With LAK on r2SCAN geometries, we obtain for a Zn atom (bonded to 4 O; 3.20 Å from the defect) at an O vacancy holding one H (charge +1; as H on metal; the missing O was bonded to 1 In, 1 Ga and 1 Zn; nearest metals Zn at 1.8 Å, In at 2.0 Å, Ga at 2.8 Å, Zn at 3.0 Å and Zn at 3.3 Å) in low-density amorphous structure of InGaZnO₄ at 5.24 grams per cubic centimetre (remark: such values missed their lab check; a learned potential made the glass; the structure isn't a minimum in HSE06) an electric quadrupole interaction constant C_Q(⁶⁷Zn) of 21.5 MHz.
Calculations on a Zn atom (bonded to 4 O at 1.93 to 2.04 Å) (the higher in coupling of 2 such) in a-In–Ga–Zn–O with cation ratio In:Ga:Zn = 1:1:2 (melt-quench model no. 4, without defects) with r2SCAN with semicore states (remark: such values missed their lab check; a learned potential made the glass) yield an electric quadrupole interaction constant C_Q(⁶⁷Zn) of 14.8 MHz.
Calculations on a Zn atom (bonded to 4 O at 1.90 to 2.04 Å) (the lower in coupling of 2 such) in amorphous In-Zn oxide (In:Zn = 1:3) (defect-free, quenched sample 2) with HSE06 on r2SCAN geometries (remark: such values missed their lab check; a learned potential made the glass) yield an electric quadrupole interaction constant C_Q(⁶⁷Zn) of 18.5 MHz.
Calculations on a Zn atom (bonded to 4 O at 1.89 to 2.01 Å) in amorphous Ga-Zn oxide (Ga:Zn = 1:1) (defect-free, quenched sample 2) with HSE06 on r2SCAN geometries (remark: such values missed their lab check; a learned potential made the glass) yield an electric quadrupole interaction constant C_Q(⁶⁷Zn) of 17.5 MHz.
With DFT (r2SCAN), we obtain for a Zn atom (bonded to 5 O; 3.18 Å from the defect) at interstitial H (charge -1; as H on metal; nearest metals In at 1.8 Å, Zn at 2.0 Å, In at 2.8 Å, Ga at 2.9 Å and Zn at 3.2 Å) in amorphous In-Ga-Zn oxide (In:Ga:Zn = 1:3:2) (remark: such values missed their lab check; a learned potential made the glass; usually not the lowest form at this charge) an electric quadrupole interaction constant C_Q(⁶⁷Zn) of -22.2 MHz and an EFG asymmetry parameter η of 0.89.
Calculations on a Zn atom (bonded to 4 O; to 5 O without the defect; 3.15 Å from the defect) at interstitial H (charge -1; as a hydroxyl; nearest metals Zn at 2.5 Å, Zn at 2.6 Å, Zn at 2.7 Å, Ga at 2.8 Å and Ga at 2.8 Å) in a-In–Ga–Zn–O with cation ratio In:Ga:Zn = 1:3:6 with HSE06 on r2SCAN geometries (remark: such values missed their lab check; a learned potential made the glass; metals trap two of the electrons, and in HSE06 such forms are almost never as stable as charge +1) yield an electric quadrupole interaction constant C_Q(⁶⁷Zn) of -16.7 MHz.